Q: What does PBEsol give for Sc4Ag4Al3Ga in #44 (remark: doubtful: the cell and its end members may not have kept one structure)?
A: The E_mix (ref. ScAgGa and ScAgAl, both P-6m2) is -1.059 meV/atom.